r2SCAN+rVV10 gives V$_{3}$Ru$_{3}$Ga$_{2}$ (R3m, No. 160) a D(E) averaged from about 0.2 eV below to about 0.2 eV above E$_{F}$ of 0.553 states/eV per atom.
mBEEF predicts that YScRh$_{2}$Te$_{2}$ (P-4m2, No. 115) has an enthalpy of mixing ΔH$_{mix}$ from the F-43m end members ScRhTe and YRhTe of 11.97 meV atom⁻¹.
r²SCAN gives the Rb$_{2}$CaSn$_{2}$Se$_{4}$ (010) surface (C2/m, No. 12) (slab thickness = 8.3 Å) a calculated minimum direct band gap of 1.396 eV.
LDA predicts that the (100) surface of TiCoAl (I4mm) (8.5 Å film) (remark: doubtful: it includes the strain energy of another functional's geometry) has a specific surface energy of 2.55 J m⁻².